Simulation summary

TaV2MoO6 (R3), (0001) biaxial strain, ε = -0.8% by r2SCAN (remark: doubtful) → lattice constant a 4.941 Å, lattice constant c 15.11 Å, density 7.405 g/cm³, mean distance to the nearest neighbour 2.015 Å, shortest distance from Ta to its first shell of neighbours 2.034 Å, longest distance from Ta to its first shell of neighbours 2.109 Å
scheelite-type CaMoO4 (I41/a), +2% biaxial strain in the (001) plane by PBEsol → lattice constant a 5.314 Å, lattice constant c 11.14 Å, density 4.222 g/cm³, mean distance to the nearest neighbour 1.888 Å, shortest distance from O to its first shell of neighbours 1.783 Å, longest distance from O to its first shell of neighbours 1.783 Å; vs expt.: unstrained CaMoO4 (I41/a): a = 5.23, c = 11.44 Å; unstrained CaMoO4 (powellite, I41/a): density 4.23 g/cm³ (specific gravity of mineral)
chi-WCo3, ISPIN = 1 by PBEsol → lattice constant a 5.043 Å, lattice constant c 4.037 Å, density 13.47 g/cm³, mean distance to the nearest neighbour 2.459 Å; vs expt.: WCo3 (DO19, P63/mmc): a = 5.12, c = 4.12 Å
IF5 (iodine(V) fluoride) (Cmc21), at 2 GPa by HSE06+D3 → lattice constant a 6.346 Å, lattice constant b 6.811 Å, lattice constant c 8.279 Å, density 4.119 g/cm³, mean distance to the nearest neighbour 1.862 Å, shortest distance from I to its first shell of neighbours 1.814 Å; vs expt.: IF5 (C2/c) at ambient pressure: density 3.75 g/cm³ (273 K)
TiCr2S6 (C2/m) by rVV10 → lattice constant a 12.44 Å, lattice constant b 3.397 Å, lattice constant c 8.065 Å, density 3.483 g/cm³, mean distance to the nearest neighbour 2.373 Å, β of the conventional cell 105.7 °
Mn3Pt2Fe3 (R-3m) by PBEsol (remark: not the ground state) → lattice constant a 4.133 Å, lattice constant c 20.48 Å, density 11.88 g/cm³, mean distance to the nearest neighbour 2.529 Å, shortest distance from Fe to its first shell of neighbours 2.529 Å, longest distance from Fe to its first shell of neighbours 2.585 Å
PbCdSnTe3 (Imm2) by r2SCAN → lattice constant a 4.474 Å, lattice constant b 6.393 Å, lattice constant c 13.35 Å, density 7.143 g/cm³, mean distance to the nearest neighbour 3.084 Å
Hf2VS6 (R-3), +3% biaxial strain in the (0001) plane by rev-vdW-DF2 → lattice constant a 6.245 Å, lattice constant c 16.89 Å, density 5.242 g/cm³, mean distance to the nearest neighbour 2.457 Å, shortest distance from V to its first shell of neighbours 2.431 Å, longest distance from V to its first shell of neighbours 2.431 Å